DFT results

crystal; system; functional; remark; gas-phase electronic energy component of the Gibbs free energy of activation at 25 °C [kJ mol⁻¹]; implicit-solvent correction to the activation free energy at 25 °C [kJ mol⁻¹]; ZPE correction to the activation free energy at 25 °C [kJ mol⁻¹]
the aqueous cleavage of the Ge-O bond of GeH3-OH by F⁻; 3 further explicit waters, etchant at 1 mol/L, associative path; ωB97M-V/SMD//B3LYP-D4; "this method missed its lab check; rough, as its top isn't a saddle"; 38.1; -5.5; 5.1